DFT results

| Compound | Symmetry | Functional | ΔH$_{f}$ [eV per atom] |
|---|---|---|---|
| GaB2Al3Sb6 | P31m | revTPSS | 0.19 |